PBEsol on HSE06 geometries gives a complex of hydrogen at an interstitial site and a substitutional fluorine impurity at the oxygen site in zircon-type ZrSiO4 (charge +1, spin 1/2, about C1 symmetry, nucleus: H with 1 O at 0.99 Å, part of the defect, 2.83 Å from the atom with the most spin) (remark: this charge is never the stable one) an isotropic hyperfine constant a of the ¹H nucleus of 7.47 MHz, a ¹H anisotropic hyperfine constant b (A∥ = a + 2b) of 1.85 MHz and a spin-up minus spin-down electron count in the atom's Voronoi cell of 0.006 electrons.

PBEsol on HSE06 geometries gives a complex of hydrogen at an interstitial site and a substitutional titanium impurity at the silicon site in 4H-silicon carbide (4H polytype, charge 0, spin 1/2, on the quasi-cubic site of Si, about Cs symmetry, nucleus: H with 1 C at 1.12 Å and 1 Ti at 1.78 Å, part of the defect, 1.78 Å from the atom with the most spin) (remark: this charge is never the stable one) an isotropic hyperfine constant a of the ¹H nucleus of 11.7 MHz, a ¹H anisotropic hyperfine constant b (A∥ = a + 2b) of 12.6 MHz and a spin-up minus spin-down electron count in the atom's Voronoi cell of 0.053 electrons.

HSE06 gives a complex of hydrogen at an interstitial site and a substitutional gallium impurity at the aluminum site in theta-aluminum oxide (charge 0, spin 1/2, on the Al site with 4 O at a mean 1.77 Å, about C1 symmetry, nucleus: H with 1 O at 1.49 Å, part of the defect and with the most spin) (remark: this charge is never the stable one) an isotropic hyperfine constant a of the ¹H nucleus of 886 MHz, a ¹H anisotropic hyperfine constant b (A∥ = a + 2b) of 8.21 MHz, a spin-up minus spin-down electron count in the atom's Voronoi cell of 0.514 electrons, a PAW-sphere s spin population of the atom of 0.230 electrons and a p-projected spin magnetization within the atom's PAW sphere of 0.008 electrons.